{"formula": "(100)-oriented orthorhombic Hf0.5Zr0.5O2 on amorphous SiO2", "case": "O vacancy (charge +2; 0.4 Å into the orthorhombic Hf0.5Zr0.5O2 from the interface; nearest its centre are O at 1.6 Å, Hf at 2.2 Å and Zr at 2.3 Å) in a stack", "xc": "PBEsol on HSE06 geometries", "remark": "atoms' shifts narrowly missed their lab check; one small model of the interface; the alloy is an ordered stand-in; atoms move off their sites", "initial-state O 1s BE shift due to the defect for the atom with the higher of 2 distinct values 2.9 Å from its center [eV]": 0.60, "defect-induced O 1s BE shift in the initial-state approximation (one atom, 3.0 Å from the defect center) [eV]": 0.46, "mean defect-induced chemical shift of the oxygen 1s binding energy (initial state, 2 atoms at 3.1 Å from the defect centre) [eV]": 0.49, "defect-induced Si 2p BE shift in the initial-state approximation (one atom, 3.2 Å from the defect center) [eV]": 0.58, "defect-induced Si 2p BE shift in the initial-state approximation (one atom, 3.3 Å from the defect center) [eV]": 0.61, "defect-induced O 1s BE shift in the initial-state approximation (one atom, 3.5 Å from the defect center) [eV]": 0.25}
{"formula": "Zn at the symmetric tilt GB in hcp Ru with boundary plane (10-11) and tilt axis [1-210]", "case": "substitutional solute on the Ru site, 1.52 atoms nm⁻²", "xc": "r²SCAN", "shortest Zn-Ru contact [Å]": 2.56, "zinc solute charge by Bader partitioning [e]": 0.27, "increase in normal expansion over the pure, solute-free grain boundary [Å]": -0.01}